{"formula": "VFeCo4B8", "sg": "C2/m", "xc": "r2SCAN+rVV10", "remark": "doubtful: it includes the strain energy of another functional's geometry", "mixing energy relative to FeCo₂B₄ and VCo₂B₄ in the Immm structure [meV/atom]": 5.317}